First-principles data

Compound & Symmetry & Theory & Remark & Highest Γ-point phonon frequency [cm-1] \\
\hline
Mn2C & I4/mcm, no. 140 & DFT-PBEsol & without LO-TO splitting & 506 \\